| Compound | Case | Functional | Remark | Shortest bond from adsorbate H to surface Ge [Å] |
|---|---|---|---|---|
| atomic H adsorbed on Ge(100)-(2×1), with one OH and one H on each dimer, and every OH on the same side of the row | surface concentration 0.78E14 cm-2 | r²SCAN+rVV10 | at best metastable, as a reacted form is lower in r2SCAN+rVV10; a bond of the surface opens | 1.53 |